Computed values

compound, space group, system, theory, result
K₂HfF₄BrCl, Cm, -, HSE06, computed band-gap energy 6.74 eV
Ba2CaZn3O3S3, R3, "-4.5% biaxial strain in the (0001) plane, other dimensions held", MACE-MPA-0 (machine-learned potential), ΔE vs. the undeformed cell 40.67 meV per atom; average in-plane stress (σ_xx + σ_yy)/2 (tensile > 0) -7.811 GPa
cubic perovskite BaNbO₃, -, -, PBEsol+DMFT, largest persistent d-electron local moment in the paramagnet 0.184 μB; max. d-shell μ_inst 1.485 μB; quasiparticle mass enhancement 1/Z 1.221
ZrAl₂ (zirconium dialuminide), P6/mmm, under uniaxial strain of -1.5% in the [1-100] direction, PET-MAD-S 1.6 (machine-learned potential), frequency of the lowest Γ-point optical mode (negative values denote imaginary frequencies) 138.8 cm⁻¹
Hf3Zr3As3PN2, Cm, -, r2SCAN, mean P–neighbor distance (6 nearest neighbors) 2.511 angstrom; mean N–neighbor distance (6 nearest neighbors) 2.364 angstrom
BaAu₂GaGe, I-4m2, -, MS-PBEl, mean atomic volume 23.0 A^3/atom
LaLuP2, R-3m, -, PET-OMAD-S (machine-learned potential), Hill-averaged shear modulus G_H 29.13 GPa; Hill Young's modulus E_H 77.20 GPa; elastic stiffness coefficient c11 109.4 GPa; elastic stiffness coefficient c12 48.09 GPa; elastic stiffness coefficient c13 63.58 GPa; elastic stiffness coefficient c33 92.86 GPa
scheelite-type zirconium germanate, -, -1.5% equibiaxial strain in (001), DSH, computed minimum vertical band gap 7.485 eV